Crystal & System & Method & Result \\
\hline
CHC(C)O(ads) on RuAl(110) with Al/Ru termination & - & rev-vdW-DF2 & shortest bond from adsorbate C to surface Ru 1.95 Å; shortest bond from adsorbate C to surface Al 2.08 Å; longest C-C bond length within the adsorbate 1.57 Å; C-H bond length within the adsorbate 1.10 Å; C-O bond length within the adsorbate 1.21 Å \\
CH3 adsorbed on Ru(0001) precovered with 2.0 CH2CHCHCH2 per nm² & 1.02 nm² cell & rev-vdW-DF2 & shortest bond from adsorbate C to surface Ru 2.25 Å; C-H bond length within the adsorbate 1.12 Å \\